formula  symmetry  case  functional  result
orthorhombic Co6CuAg  Pmm2  -  r²SCAN  calculated Eg 0.00 eV
trigonal Co2PtNi3  P3m1  under biaxial strain of -3.6% in the (0001) plane  AM05  DOS within ~0.2 eV of EF 1.150 states/eV per atom; spin polarization around the Fermi energy -69.14 %; highest spin moment of any atom 1.697 μ_B